Simulation summary

Task: estimate the transition-state theory on RPBE with r²SCAN+rVV10's prefactor result for an isolated Mg adatom on the bare NiAl(110) surface (remark: the same calculation in r2SCAN+rVV10 missed its lab check on barriers).
Answer: hopping rate per path in the second easiest direction at 25 °C 66000 s⁻¹, hopping rate per path in the second easiest direction at 100 °C 2.4e+06 s⁻¹, hopping rate per path in the second easiest direction at 250 °C 1.4e+08 s⁻¹ and hopping rate per path in the second easiest direction at 400 °C 1.4e+09 s⁻¹